Relaxed structures from a DFT study of Co on Zr's site in ZrO2 (P21/c)

They can include metastable forms, forms that only their symmetry keeps from distorting, and reference structures, such as a clean host or a free molecule. Many lattices were held, and may come from another functional. Learned potentials proposed many of the starting structures, and made any amorphous part.

A supercell with the defect (1 Co, 96 O and 47 Zr atoms, charge +1, net moment 2 μB), relaxed in HSE06:
144
Lattice="-4.2917 -10.4497 -5.2508 4.2917 -10.4497 5.2508 -11.1685 5.2249 5.2802" pbc="T T T"
Zr -3.384 -10.216 -3.722
O -4.95 -9.111 -2.747
O -4.481 -11.783 -2.49
O -4.478 -6.58 -2.505
O -2.627 -14.782 -1.847
O -7.751 -9.533 -1.827
O -2.609 -9.516 -1.837
O -2.787 -4.019 -1.734
Zr -6.041 -5.399 -1.564
Zr -6.049 -10.665 -1.496
Zr -3.813 -13.286 -1.086
Zr -8.958 -8.041 -1.084
Zr -3.818 -8.047 -1.103
O -2.125 -17.392 -0.79
O -2.108 -12.172 -0.778
O -7.267 -12.143 -0.756
O -12.433 -6.92 -0.756
O -7.267 -6.915 -0.769
O -2.152 -6.829 -0.753
Co -3.786 -2.635 -0.784
O -0.21 -14.4 -0.2
O -5.258 -3.811 -0.237
O -0.219 -19.628 -0.134
O -5.394 -14.415 -0.119
O -10.535 -9.172 -0.112
O -5.359 -9.16 -0.114
O -0.234 -9.169 -0.127
O -0.241 -3.954 -0.124
O -10.537 -3.938 -0.098
O -4.924 -11.716 0.147
O -4.952 -6.434 0.116
O -10.093 -6.488 0.154
O -3.08 -3.446 0.744
O -3.074 -13.973 0.783
O -8.19 -8.751 0.797
O -3.033 -8.728 0.79
O -13.363 -3.493 0.823
O -8.166 -3.548 0.79
Zr -1.358 -18.072 1.105
Zr -1.333 -12.91 1.14
Zr -6.494 -12.84 1.122
Zr -11.652 -7.613 1.127
Zr -6.501 -7.604 1.1
Zr -1.338 -7.621 1.112
Zr -11.679 -2.359 1.146
Zr -6.489 -2.401 1.109
Zr -1.316 -2.373 1.126
Zr -4.258 -15.466 1.536
Zr 0.827 -15.459 1.453
Zr -9.398 -10.224 1.536
Zr 0.928 -10.237 1.522
Zr -9.409 -4.998 1.547
Zr -4.249 -5.006 1.506
Zr 0.908 -4.999 1.526
Zr -4.217 -10.229 1.55
Zr -4.217 0.227 1.564
O -2.54 -6.104 1.834
O -2.592 -16.642 1.863
O -7.701 -11.369 1.879
O -2.483 -11.362 1.856
O -7.714 -6.152 1.875
O -12.857 -6.119 1.873
O -7.692 -0.908 1.857
O -2.526 -0.915 1.881
O -0.809 -14.556 2.28
O -5.819 -14.334 2.521
O -0.645 -9.159 2.506
O -10.961 -9.111 2.497
O -5.797 -9.112 2.513
O -10.96 -3.867 2.525
O -5.81 -3.906 2.463
O -0.667 -3.877 2.497
O -5.8 1.344 2.52
O -5.347 -6.565 2.745
O -0.225 -6.589 2.749
O -5.377 -17.012 2.771
O -10.521 -11.807 2.76
O -5.35 -11.792 2.778
O -10.528 -6.561 2.796
O -10.526 -1.333 2.796
O -5.363 -1.347 2.756
O -0.204 -12.024 2.917
O -8.629 -14.755 3.427
O -3.476 -14.753 3.411
O -3.452 -9.558 3.42
O 1.678 -9.551 3.407
O -8.629 -9.534 3.434
O -8.621 -4.323 3.426
O -3.46 -4.288 3.373
O -8.639 0.905 3.43
Zr -6.929 -15.887 3.749
Zr -12.091 -10.683 3.728
Zr -6.925 -10.666 3.747
Zr -1.733 -10.733 3.738
Zr -6.919 -5.461 3.738
Zr -1.779 -5.448 3.734
Zr -6.922 -0.219 3.745
Zr -12.098 -5.458 3.779
Zr -12.011 -0.236 3.786
Zr -4.665 -8.073 4.15
Zr -9.832 -13.286 4.166
Zr -4.681 -13.287 4.172
Zr -9.829 -8.051 4.165
Zr 0.464 -8.077 4.16
Zr -9.82 -2.856 4.171
Zr -4.664 -2.831 4.155
Zr -9.826 2.396 4.169
O 2.09 -12.15 4.502
O -8.154 -12.12 4.529
O -2.971 -12.138 4.517
O -8.132 -6.929 4.509
O -2.975 -6.931 4.471
O -8.128 -1.712 4.485
O -6.241 -9.177 5.149
O -6.235 -3.951 5.121
O -1.083 -9.238 5.151
O -0.514 -11.775 5.396
O -10.969 -11.714 5.385
O -5.804 -11.72 5.415
O -5.789 -6.497 5.388
O -0.644 -6.521 5.384
O -10.941 -1.272 5.397
O -5.791 -1.268 5.387
O -10.999 3.955 5.392
O -10.956 -6.501 5.457
O 1.258 -8.768 6.029
O -3.907 -8.745 6.049
O -3.903 -3.529 6.037
O -9.084 -8.741 6.113
O -9.058 -3.545 6.054
O -9.078 1.718 6.064
Zr -7.356 -7.622 6.376
Zr -2.206 -7.623 6.372
Zr -7.349 -2.395 6.362
Zr -5.097 -10.225 6.789
Zr -5.105 -5.01 6.783
O -8.552 -6.136 7.134
O -3.41 -6.138 7.111
O -8.566 -0.915 7.1
O -8.594 -11.293 7.212
O -6.7 -9.118 7.789
O -6.686 -3.904 7.768
O -6.224 -6.576 8.025
Zr -7.802 -5.439 8.991
